First-principles data

With r2SCAN, we obtain for the (111) surface of Y4Co3Ga16 [P4/mmm] (no spin) a vacuum work function of 3.77 eV.

With r2SCAN, we obtain for Sn2SbO6 [No. 136] a volume per atom of 12.6 Å³/atom.

With r²SCAN+rVV10, we obtain for Ba2PtIn2As3 [No. 187] a magnetic moment of 0.00 μB/atom.

Calculations on the (10-11) surface of Ba3Hf2TiS9 [P63/mmc] with r2SCAN yield a surface formation energy of 0.56 J m-2.

With r2SCAN, we obtain for LaCuO2 [No. 194] (temperature: 300, grain: 1000) a c-axis lattice thermal conductivity at 300 K from the Boltzmann transport equation with r2SCAN of 15.80 W m-1 K-1.

Calculations on tetragonal Pt3Al [No. 127] with r2SCAN yield a volume per atom of 14.7 Å³/atom.

With r2SCAN, we obtain for Mn4B6O13 [No. 217] (element: O) an average O 1s screening shift of 2.58 eV.

Calculations on BaSrMgMoO6 [F-43m] with r2SCAN yield a crystallographic density Dx of 5.73 g/cc, a decomposition energy ΔEd (compound minus competing phases) of 10 meV atom⁻¹ and an energy of cohesion of 5.70 eV per atom.